DFT results

ordered Ba0.5Sr0.25Ca0.25(110) slab in P4mm, 10.1 Å thick layer by DFT (r2SCAN) -> vacuum work function 2.46 eV
ordered Mg2Si0.25Ge0.75 in Pm-3m by GW (G₀W₀@HSE06) -> calculated Eg 0.53 eV
Ca2RuAgO6 in R3, substitutional K impurity at the Ca site (site 1 of 2), substitution level 1/14 by hybrid DFT (HSE06) (remark: doubtful: the run may have ended in a false, metastable or unconverged electronic or spin state) -> ΔE_sub 4.79 eV
CaAuInGa(110) slab in C2/m, 8.2 Å thick layer by DFT (PBEsol) -> vacuum work function 3.11 eV
ScHfCu(110) slab in I4mm, 8.9 Å thick layer by BLYP -> vacuum work function 2.47 eV
TiFeP in P-62m, (10-10) surface, 5.1 Å film by DFT (PBEsol) -> net magnetization 0.34 μB per atom
CoAgCu2(11-20) slab in R3m, 3.9 Å thick layer by hybrid DFT (HSE06) -> electronic DOS in a window of about ±0.2 eV centered on the Fermi energy 0.248 states/eV per atom, near-EF spin polarization 4.05 %, largest atomic spin magnetic moment 2.207 μ_B
MnCoGe in P63/mmc, (10-10) surface, 7.0 Å film by DFT-LDA -> electronic DOS in a window of about ±0.2 eV centered on the Fermi energy 0.895 states/eV per atom, near-EF spin polarization -16.72 %, largest atomic spin magnetic moment 2.599 μ_B
La3Ag3In(001) slab in P-1, 14.6 Å thick layer by DFT (r2SCAN) -> vacuum work function 3.05 eV
Pd7Au2 in C2/m by DFT (r2SCAN) -> atomic volume 15.5 A^3/atom
hexagonal FeGe in P6/mmm, Ta substituting for Ge (site 2 of 2), 1 in 18 by hybrid DFT (HSE06) -> electronic DOS in a window of about ±0.4 eV centered on the Fermi energy 0.329 states/eV per atom, near-EF spin polarization -2.85 %, net magnetic moment of the simulation cell (spin only) 43.73 μ_B, largest atomic spin magnetic moment 2.675 μ_B
Pd3S in Cmcm by optPBE-vdW -> electronic DOS in a window of about ±0.4 eV centered on the Fermi energy 0.606 states/eV per atom
Y4NbN5 in I4, (100) surface, 11.2 Å film by r2SCAN+SOC (remark: doubtful: it includes the strain energy of another functional's geometry) -> E_surf 1.66 J/m2
Be3HgMgZnTe6 in Cm by HSEsol -> calculated Eg 1.56 eV
ZrRu35 in P-6m2 by DFT (PBEsol) -> electronic DOS in a window of about ±0.4 eV centered on the Fermi energy 0.825 states/eV per atom
Hf2CSb in R-3m, substitutional Si impurity at the Sb site, substitution level 1/7 by DFT (r2SCAN) -> ΔE_sub 0.36 eV
K2MgH4(001) slab in I4/mmm, 13.4 Å thick layer by HSEsol -> calculated Eg 3.56 eV
In4Ga2As3Sb3 in Pm by hybrid DFT (HSE06) -> electronic DOS in a window of about ±0.4 eV centered on the Fermi energy 0.040 states/eV per atom
Ti3NbS8 in P-3m1 by DFT-LDA -> enthalpy of formation -1.53 eV atom⁻¹
CrPd3 in Pm-3m by PBEsol+DMFT -> largest persistent d-electron local moment in the paramagnet 4.143 μ_B, highest instantaneous on-site magnetic moment of the d electrons 4.261 μ_B
Ca4GeTe4S in I4 by PET-OMAD-S (machine-learned potential) -> Voigt–Reuss–Hill shear modulus 24.64 GPa, Hill Young's modulus EH 61.49 GPa, stiffness matrix element C11 93.85 GPa, stiffness matrix element C12 20.38 GPa, stiffness matrix element C13 12.72 GPa, stiffness matrix element C33 87.13 GPa
LaPdAs in P6_3/mmc, substitutional Sb impurity at the As site, substitution level 1/8 by MACE-MPA-0 (machine-learned potential) -> ΔE_sub 0.45 eV
Na16Ba6N in Im-3m, neutral Ba self-interstitial, 46 atoms per supercell by hybrid DFT (HSE06) -> electronic DOS in a window of about ±0.4 eV centered on the Fermi energy 0.669 states/eV per atom
La2Sb(100) slab in I4/mmm, 9.1 Å thick layer by DFT (r2SCAN) -> E_surf 0.84 J/m2